Calculated properties

diamond-cubic germanium (space group Fd-3m), Zn in an interstitial position, at the measured lattice, charge +1, spin 1/2, about Td symmetry, nucleus: Ge with 4 Ge at 2.44 to 2.45 Å, 10.11 Å from the atom with the most spin, mean of 12 alike / r2SCAN on HSE06 geometries (remark: probably depends on the cell's size; the isotropic part lacks core polarization) / ⁷³Ge isotropic HF parameter a -3.10 MHz / anisotropic ⁷³Ge hyperfine coupling constant b (A∥ = a + 2b) -0.13 MHz